Simulation summary

crystal, space group, system, method, remark, result, experiment
Co₂O₅As, "C2/c, no. 15", -, r2SCAN, -, shear modulus of elasticity 62 GPa; Young modulus 160 GPa, -
RuMg₃O₅, "Cmme, no. 67", -, r2SCAN+U, -, largest atom-resolved magnetic moment 1.22 Bohr magnetons; μ_0M_s 0.00 T; FM stabilisation energy against the most favourable competing order -6 meV per magnetic atom, -
IrGe, Pnma, (011) surface, r2SCAN, -, work function 4.74 eV, -
Sr₂O₅S, "C2/m, no. 12", -, r2SCAN, -, formation energy -2.48 eV per atom, -
RuYO₄, "P2₁/c, no. 14", -, r2SCAN, -, magnetic moment per atom 0.00 μ_B/atom, -
Fe2AlC, P63/mmc, -, r2SCAN, -, formation energy 0.04 eV per atom, -
La₂SbO₅, "Immm, no. 71", -, r2SCAN+rVV10, -, formation energy -2.82 eV per atom, -
monoclinic MnNiLa₂O₆, -, -, derived from the RPA on the spins' coupling (on r2SCAN+U's orbitals), -, RPA energy of the ferromagnetic state relative to the most stable antiparallel order -23 meV per magnetic atom, -
VMgCuCaSe₄, "Pnma, no. 62", -, r2SCAN, the magnetic order is undecided, largest atom-resolved magnetic moment 2.01 Bohr magnetons; μ_0M_s 0.14 T; Fermi-level spin polarization magnitude 100 %; FM stabilisation energy against the most favourable competing order 2 meV per magnetic atom, -
Ga₃Fe, "P6₃/mmc, no. 194", -, r2SCAN, -, magnetic moment per atom 0.00 μ_B/atom, -
MgVSiO4, P4122, -, r2SCAN, -, magnetic moment per atom 0.00 μ_B/atom, -
SrCaSi2F12, R-3m, "gap: G0W0, wavelength: 157, thickness: 500", r2SCAN, -, computed EP at the smallest direct gap 0.00 eV, -
MnFeGe2, P4/mmm, -, r2SCAN, -, formation energy 0.11 eV per atom, -
ScZn₂LiS₄ (0001), "P3̄m1, no. 164", -, r2SCAN+rVV10, -, ionization potential (IP) 4.34 eV, -
MnCoB, Pmma, "double counting: fixed, bands: r2scan, kelvin: 600", r2SCAN+DMFT at 600 K with a fixed double counting, -, "smaller of the magnetic-ion shares of the valence and conduction band edge states in DMFT, taken as 0 when no gap exists or a wide band sets it 0.00 %", -
L12 GaFe₃, -, "double counting: fixed, kelvin: 600", "r2SCAN+DMFT at 600 K with a fixed double counting, paramagnetic", -, "energy gap from paramagnetic DMFT 0.0 eV; DMFT long-time local moment along one axis in the paramagnetic state, maximum over sites 1.70 Bohr magnetons; largest unscreened (instantaneous) local moment along one axis within DMFT 2.28 Bohr magnetons", -
Cu3FeGaRh3O9, P3m1, -, r2SCAN+U, -, largest atom-resolved magnetic moment 4.02 Bohr magnetons; FM stabilisation energy against the most favourable competing order -13 meV per magnetic atom, -
MnCN₂, "R3̄m, no. 166", -, r2SCAN, -, volume 11.4 Å³ per atom, -
Sn₅AlCa, "R3̄m, no. 166", -, "PET-MAD, harmonic, on a structure that the potential relaxed and DFT didn't", -, "frequency of the softest zone-centre optic mode with a machine-learning interatomic potential (negative when imaginary) 20 cm-1; highest zone-centre mode wavenumber from an ML force field neglecting LO/TO splitting 263 cm-1; lowest cell-doubling zone-boundary phonon frequency (MLIP, imaginary modes shown as negative) 11 cm-1; largest imaginary phonon frequency from a machine-learning potential (given as negative, 0 if none) 0 cm-1; maximum phonon frequency (machine-learning potential) 285 cm-1; average phonon frequency from a machine-learning interatomic potential 135 cm-1", -
Hf₃CrN₅, "P2₁/m, no. 11", -, r2SCAN, -, mass per unit volume 10.02 g/cm3; energy relative to competing phases 95 meV/atom; cohesive energy of the solid 6.72 eV per atom, -
CuRh₅Y₆, "Cmmm, no. 65", -, r2SCAN, -, magnetic moment per atom 0.00 μ_B/atom, -
YPO₄, "P6̄2m, no. 189", -, r2SCAN, -, mass per unit volume 4.04 g/cm3; energy relative to competing phases 410 meV/atom; cohesive energy of the solid 6.04 eV per atom, "YPO4 (xenotime (zircon type), I41/amd): density 4.307 g/cm³ (299 K, X-ray diffraction)"
Ni2O3, R-3c, "double counting: following, bands: r2scan, kelvin: 600", "r2SCAN+DMFT at 600 K, paramagnetic", -, "PM-phase electronic gap within DMFT 0.0 eV; DMFT long-time local moment along one axis in the paramagnetic state, maximum over sites 0.68 Bohr magnetons; largest unscreened (instantaneous) local moment along one axis within DMFT 1.41 Bohr magnetons", -
BiSiTe₃ (0001), "R3̄, no. 148", -, r2SCAN+rVV10, -, surface energy per unit area 0.14 J/m2, -
Cu₂CSe₃, "Imma, no. 74", -, r2SCAN+rVV10, -, formation energy 0.19 eV per atom, -
TaMoC2, R-3m, -, r2SCAN, -, shear modulus of elasticity 205 GPa; Young modulus 512 GPa, -
SnCuMg₂, "F4̄3m, no. 216", -, r2SCAN+rVV10, -, magnetic moment per atom 0.00 μ_B/atom, -
KCO₃, "P2₁2₁2, no. 18", -, derived from DFT (r2SCAN), -, energy gap Eg of the r²SCAN calculation used as input to G₀W₀ 5.17 eV, -
monoclinic Ga₂Se₃, -, -, r2SCANh, -, computed band gap Eg 2.21 eV, "band gap 1.98 eV (β, 300 K, indirect, optical absorption)"
MgLa₂GeO₆, "Cc, no. 9", -, r2SCAN, -, magnetic moment per atom 0.00 μ_B/atom, -
TaTi₂CN₂, "Immm, no. 71", -, r2SCAN, -, shear modulus of elasticity 199 GPa; Young modulus 490 GPa, -
Hg₂Li₃NaO₄, "Pm, no. 6", -, r2SCAN, -, magnetic moment per atom 0.00 μ_B/atom, -